DFT results

At the DFT-LDA level, KGaSnSeS3 (space group P1) shows a volume per atom of 26 Å3/atom.
At the MACE-MPA-0 (machine-learned potential) level, Cd$_{4}$Zn$_{2}$Se$_{2}$Te$_{3}$S (space group #1) (+1% biaxial strain in the (100) plane) shows a volume per atom of 30 Å3/atom.